Compound, Space group, Case, Theory, Remark, Result
gas-phase dissociative ionization e⁻ + RuCp(SiH3)(CO) → RuCp(SiH3) + CO⁺ + 2 e⁻, -, -, B2GP-PLYP-D3(BJ)//ωB97X-D3(BJ), not checked against measurements, thermochemical threshold at 0 K 17.24 eV
"CF3 adsorbed on bare NiSi(010), in the setting Pnma, whose b is the shortest axis", -, "coverage 0.89 per nm², intact", rev-vdW-DF2, "not checked against measurements; may include a relaxation of the slab itself; the thin slab distorts; the surface is metastable, as it has a lower form; at best metastable, as a reacted form is lower in r2SCAN+rVV10", E_ads (negative for stable adsorption) -2.61 eV
GaN, P63mc, "interstitial Mg at the perfect basal screw dislocation, Burgers vector 1/3⟨11-20⟩, line along ⟨11-20⟩, core structure: shuffle set, in the middle of a six-membered ring, one defect per 12.7 Å of line", r2SCAN meta-GGA, not checked against measurements, "+2/+1 charge-state transition energy at the dislocation core, referenced to the bulk valence band edge 0.82 eV; +1/0 charge-state transition energy at the dislocation core, referenced to the bulk valence band edge 1.13 eV"
"O_i in a melt-quenched a-InGaZnO4 model, dT/dt = -3 K/ps during the quench", -, "at a site where it rests at charge 0 as a peroxide ion, with O bonded to Ga at 1.93 Å, Ga at 1.94 Å, and O bonded to In at 2.25 Å, Zn at 2.38 Å, Fermi level at the conduction band minimum, against ½O2", r2SCAN meta-GGA, "a learned potential made the glass; not checked against measurements, and a related check on crystals missed; one site in one model", E^f (q = 0) 0.72 eV; E^f (q = -2) -0.50 eV
a-InGaZnO (In:Ga:Zn = 1:2:1), -, "O atom (bonded to 1 In, 1 Ga and 1 Zn at 1.79 to 2.11 Å), undefected host, quenched structure no. 1", r2SCAN with semicore states, such values missed their lab check; a learned potential made the glass, ¹⁷O quadrupole coupling C_Q (eQV_zz/h) 6.06 MHz
clean W(110), -, "reaction HfCp(NMe2)3 → C11H22HfN3* + H* (by C-H scission; HfCp(NMe2)3 = (cyclopentadienyl)tris(dimethylamido)hafnium) at a full inhibitor layer of HCOOH (bound by HCOOH → CHO2* + ½ H2; 7.4 per nm²), less one molecule per cell,, 1.48 nm² surface unit cell", r2SCAN+rVV10, -, q_Bader of the reacting W atom at the transition state 0.19 e; q_Bader of the reacting C atom at the transition state 0.58 e; q_Bader of the reacting H atom at the transition state -0.32 e
gas-phase reaction [La(vinyl)3]2 → 2 La(vinyl)3, -, -, a collision-limit estimate on ωB97M-V//PBE0-D3(BJ), not checked against measurements, "log10 k∞ (s⁻¹), upper bound, 200 °C -1.1; log10 k∞ (s⁻¹), upper bound, 300 °C 2.6; log10 k∞ (s⁻¹), upper bound, 400 °C 5.1"
HfGa2, I41/amd, r2SCAN structure, r2SCAN meta-GGA, -, ⟨vF⟩ 6.55 ×10⁵ m/s
TS2 for cleavage of the Si–N bond of Si(NH2)3–NHSiF3 (silicon nitride cluster model) by aqueous H3PO4, -, "3 further explicit waters, etchant at 1 mol/L, associative path; at this point: 3 H transfers", B3LYP-D4/C-PCM, -, internuclear distance of the scissile Si–N bond to the leaving group 1.762 Å; modulus of the imaginary frequency ωi 702 cm-1
gas-phase formation of TiClI3 and BCl2I from TiI4 and BCl3 via ligand exchange, -, -, PBE0-D3(BJ)//ωB97X-D3(BJ), not checked against measurements, heat of reaction ΔH at 298 K 19.1 kJ/mol
clean Ru(0001), -, "reaction AlMe2(OiPr) → AlMe(OiPr)* + Me* (AlMe2(OiPr) = isopropoxodimethylaluminium) at a full inhibitor layer of butanethiol (bound by BuSH → C4H9S* + ½ H2; 5.7 per nm²), less one molecule per cell,, 1.57 nm² supercell, gas pressure 10 Pa", transition-state theory on rev-vdW-DF2//r2SCAN+rVV10, "not checked against measurements; from a constrained structure, not a true saddle; the top may be a constrained point on the way into the layer; with estimated vibrations", "Arrhenius Ea of the reaction from the adsorbed state at 250 °C 0.36 eV; common logarithm of the forward reaction rate coefficient (per second, from the adsorbed state) at 250 °C 8.6; base-10 logarithm of the reverse rate coefficient in s⁻¹ at 250 °C 4.1; log10 of the one-way (forward) rate per site in s⁻¹ at 250 °C, with no reverse reaction -1.0"
wurtzite GaN with Mg on 33.3% of the cation sites and Nb on 16.7% of the cation sites, -, "stress-free, one quasi-random Ga24Mg16Nb8N48 cell", r2SCAN meta-GGA, not checked against measurements, "static relative permittivity εr normal to c at constant strain 11.24; low-frequency dielectric constant for E ∥ c, clamped cell 13.40"
a-In-Zn-O (cation ratio In:Zn = 1:3), -, "In atom (bonded to 5 O; to 6 O without the defect; 2.67 Å from the defect) at an O vacancy (charge +2; the missing O was bonded to 3 In and 1 Zn; nearest metals Zn at 1.7 Å, In at 2.6 Å, In at 2.7 Å, In at 2.8 Å and Zn at 3.2 Å)", r2SCAN meta-GGA, "such values missed their lab check, which had only other elements; a learned potential made the glass; includes a lasting rearrangement of the glass", ¹¹⁵In NMR quadrupolar coupling parameter C_Q 173 MHz; asymmetry parameter η of the electric field gradient tensor 0.79
vitreous Hf2Si2O5N2, -, "reaction Si-N + H2O → Si-OH + H-N of one molecule with one Si-N bond, one bond picked for low TS energy, r = 1.69 Å, attacked Si coordination: 3 O + 1 N, leaving N coordination: 1 Si + 3 Hf (95°, 97°, 138° to the bond)", transition-state theory on r2SCAN+rVV10, "not checked against measurements; a learned potential made the glass; other bonds change too; the search is unsure in glasses with a metal; includes the molecule's move from another atom, where it may react more easily; the attacked bond doesn't fully break; no tunnelling or back reaction", "log10 rate coefficient (s⁻¹, molecule already at the bond, 400 °C) 7.5; log10 rate coefficient (s⁻¹, molecule already at the bond, 900 °C) 9.7"
(30-32)[1-210] STGB in hcp Zr, -, -, r2SCAN meta-GGA, not checked against measurements, ideal work of cleavage of the bulk crystal on the GB planes 3.48 J/m2
the gas-phase dissociation AlH(OEt) → AlH + OEt, -, -, ωB97M-V//ωB97X-D3(BJ), not checked against measurements; a structure keeps a stray imaginary mode, BDE at 0 K 3.21 eV
the reaction CH3C(CH)O* + O* → CH3C(C)O* + OH* on Mo(110), -, -, harmonic transition-state theory on rev-vdW-DF2, this method missed its lab check on barriers, "log10 of the forward reaction rate per site in s⁻¹ at unit coverages and 200 °C 0.6; log10 of the forward reaction rate per site in s⁻¹ at unit coverages and 300 °C 2.8; log10 of the forward reaction rate per site in s⁻¹ at unit coverages and 400 °C 4.3; log10 of the site-normalized backward rate constant in s⁻¹ at unit coverages, 300 °C 9.8"
a-InGaZnO (In:Ga:Zn = 4:2:3), -, "In atom (with a share of the trapped electrons; neighbours O at 2.09, 2.19, 2.26 and 2.32 Å; nearest metal Ga at 2.65 Å; 1.73 Å from the defect) at an O vacancy (charge 0; the missing O was bonded to 1 In and 2 Ga; nearest metals Ga at 1.5 Å, In at 1.7 Å, Ga at 2.9 Å, In at 3.0 Å and Zn at 3.2 Å)", LAK on r2SCAN geometries, "such values missed their lab check, which had only other elements; a learned potential made the glass", ¹¹⁵In NMR quadrupolar coupling parameter C_Q -356 MHz; asymmetry parameter η of the electric field gradient tensor 0.04
adsorbate-free Si(001)-2×1 with SB steps in the rebonded configuration, -, "reaction H2O(g) → OH* + H* (dissociative adsorption) at two neighbouring rebonded atoms at a step's foot (bare Si and bare Si), surface cell area 4.73 nm²", r2SCAN+rVV10, "a structure isn't fully relaxed; the steps were kept buckled, though a level form with spins is lower in some methods", "r(O-Si), bond formed, in the product geometry 1.65 Å; r(H-Si), bond formed, in the product geometry 1.49 Å"
substitutional Ge at a site 2.1 Å below the Cu(111) surface, -, -, rev-vdW-DF2, -, Ge z-coordinate relative to the top atoms of the clean slab (positive towards vacuum) -2.06 Å; shift of Ge from its lattice site 0.00 Å; nearest Ge–Cu separation 2.57 Å; Bader net atomic charge Q(Ge) 0.06 e; Δr_max (host atoms) 0.06 Å
amorphous HfO2 with 6.7 F per nm², -, "reaction F* + BuSH → SBu* + HF (BuSH = butanethiol), 1.19 nm² cell, gas at 10 Pa", transition-state theory on rev-vdW-DF2//r2SCAN+rVV10, this method missed its lab check on sticking probabilities; includes a rearrangement of the surface; one patch of a glass that a learned potential made; other bonds change too; the slab has a lower form, "log10(net TOF / s⁻¹) at 150 °C, without competing reactions -7.7; log10(net TOF / s⁻¹) at 250 °C, without competing reactions -6.0; log10(net TOF / s⁻¹) at 350 °C, without competing reactions -5.0; log10(net TOF / s⁻¹) at 450 °C, without competing reactions -4.3"
Cu2As, P4/nmm, -, RPBE, not checked against measurements, "(ħω_p,a)² 40.0 eV²; squared Drude plasma frequency (ħω_p)² along c 28.1 eV²"
alpha-BeO, -, "V_{O}, lowest-energy configuration for each charge state", r2SCAN meta-GGA, not checked against measurements, "relaxation volume ΔV_rel of the +2 charge state, Fermi energy at the valence band edge 5.6 Å3; trace of the relaxation volume tensor for q = +2, EF at the CBM 21.4 Å3; gradient of formation energy against tensile biaxial strain, (001) plane, charge +2, p-type limit (EF at VBM) -44 meV/%; strain derivative of the defect formation energy under uniaxial tension along [100], charge state +2, Fermi level at the VBM -17 meV/%"
RuCl4* + AlCl2* → AlCl3* + RuCl3* step on the (100) surface of RuAl with Al termination, -, -, rev-vdW-DF2, this method puts whole depositions too far uphill; a bond is so stretched that an adsorbate may be little more than its pieces, "energy change of the surface reaction, each species adsorbed on its own -0.73 eV"